{"compound": "Co impurity in W at T = 900 K", "method": "r2SCAN", "free energy of segregation to grain boundaries [eV]": -1.269, "segregation energy at the deepest site [eV]": -1.791, "volume added per dissolved atom [Å³]": -3.483}
{"compound": "iodine in hexagonal close-packed cobalt at 700 K", "method": "r2SCAN", "free energy of segregation to grain boundaries [eV]": -0.440, "segregation energy at the deepest site [eV]": -0.527, "volume added per dissolved atom [Å³]": 11.020}
{"compound": "S impurity in Au at T = 600 K", "method": "r2SCAN", "free energy of segregation to grain boundaries [eV]": -0.721, "segregation energy at the deepest site [eV]": -0.763, "volume added per dissolved atom [Å³]": 5.028}
{"compound": "As impurity in W at T = 550 K", "method": "r2SCAN", "free energy of segregation to grain boundaries [eV]": -1.904, "segregation energy at the deepest site [eV]": -2.464, "volume added per dissolved atom [Å³]": -1.193}
{"compound": "C impurity in Ir at T = 900 K", "method": "r2SCAN", "free energy of segregation to grain boundaries [eV]": -1.487, "segregation energy at the deepest site [eV]": -1.714, "volume added per dissolved atom [Å³]": 8.209}
{"compound": "Zr impurity in Ag at T = 700 K", "method": "r2SCAN", "free energy of segregation to grain boundaries [eV]": -0.146, "segregation energy at the deepest site [eV]": -0.243, "volume added per dissolved atom [Å³]": 4.827}
{"compound": "Zn impurity in Ti at T = 750 K", "method": "r2SCAN", "free energy of segregation to grain boundaries [eV]": -0.240, "segregation energy at the deepest site [eV]": -0.237, "volume added per dissolved atom [Å³]": -4.047}
{"compound": "Li impurity in Ti at T = 550 K", "method": "r2SCAN", "free energy of segregation to grain boundaries [eV]": -0.184, "segregation energy at the deepest site [eV]": -0.222, "volume added per dissolved atom [Å³]": -1.914}
{"compound": "In impurity in Cu at T = 650 K", "method": "r2SCAN", "free energy of segregation to grain boundaries [eV]": -0.561, "segregation energy at the deepest site [eV]": -0.925, "volume added per dissolved atom [Å³]": 9.811}
{"compound": "Zr impurity in Ni at T = 900 K", "method": "r2SCAN", "free energy of segregation to grain boundaries [eV]": -1.076, "segregation energy at the deepest site [eV]": -1.243, "volume added per dissolved atom [Å³]": 9.911}
{"compound": "Sc in Au at 750 K", "method": "r2SCAN", "free energy of segregation to grain boundaries [eV]": -0.184, "segregation energy at the deepest site [eV]": -0.176, "volume added per dissolved atom [Å³]": 1.722}
{"compound": "V impurity in Ag at T = 600 K", "method": "r2SCAN", "free energy of segregation to grain boundaries [eV]": -0.035, "segregation energy at the deepest site [eV]": -0.056, "volume added per dissolved atom [Å³]": -0.747}
{"compound": "V impurity in Ir at T = 850 K", "method": "r2SCAN", "free energy of segregation to grain boundaries [eV]": -0.155, "segregation energy at the deepest site [eV]": -0.248, "volume added per dissolved atom [Å³]": -1.457}
{"compound": "Cr impurity in Ni at T = 650 K", "method": "r2SCAN", "free energy of segregation to grain boundaries [eV]": -0.173, "segregation energy at the deepest site [eV]": -0.209, "volume added per dissolved atom [Å³]": 2.393}
{"compound": "Pt impurity in Ag at T = 450 K", "method": "r2SCAN", "free energy of segregation to grain boundaries [eV]": -0.021, "segregation energy at the deepest site [eV]": -0.030, "volume added per dissolved atom [Å³]": -2.991}
{"compound": "Ti in Mo at 550 K", "method": "r2SCAN", "free energy of segregation to grain boundaries [eV]": 0.032, "segregation energy at the deepest site [eV]": 0.005, "volume added per dissolved atom [Å³]": -0.261}
{"compound": "Cr impurity in Cu at T = 800 K", "method": "r2SCAN", "free energy of segregation to grain boundaries [eV]": -0.309, "segregation energy at the deepest site [eV]": -0.399, "volume added per dissolved atom [Å³]": 3.878}
{"compound": "Rh in W at 500 K", "method": "r2SCAN", "free energy of segregation to grain boundaries [eV]": -1.695, "segregation energy at the deepest site [eV]": -2.209, "volume added per dissolved atom [Å³]": -1.604}
{"compound": "Be impurity in W at T = 800 K", "method": "r2SCAN", "free energy of segregation to grain boundaries [eV]": -1.950, "segregation energy at the deepest site [eV]": -2.572, "volume added per dissolved atom [Å³]": -4.615}
{"compound": "Sb impurity in Cu at T = 600 K", "method": "r2SCAN", "free energy of segregation to grain boundaries [eV]": -0.717, "segregation energy at the deepest site [eV]": -1.094, "volume added per dissolved atom [Å³]": 11.550}
{"compound": "F impurity in Co at T = 700 K", "method": "r2SCAN", "free energy of segregation to grain boundaries [eV]": -1.793, "segregation energy at the deepest site [eV]": -1.903, "volume added per dissolved atom [Å³]": 1.868}
{"compound": "N impurity in Rh at T = 650 K", "method": "r2SCAN", "free energy of segregation to grain boundaries [eV]": -1.047, "segregation energy at the deepest site [eV]": -1.163, "volume added per dissolved atom [Å³]": 8.607}
{"compound": "Ir impurity in Ti at T = 550 K", "method": "r2SCAN", "free energy of segregation to grain boundaries [eV]": -0.538, "segregation energy at the deepest site [eV]": -0.675, "volume added per dissolved atom [Å³]": -5.098}
{"compound": "Ga impurity in Pd at T = 650 K", "method": "r2SCAN", "free energy of segregation to grain boundaries [eV]": -0.354, "segregation energy at the deepest site [eV]": -0.627, "volume added per dissolved atom [Å³]": -1.441}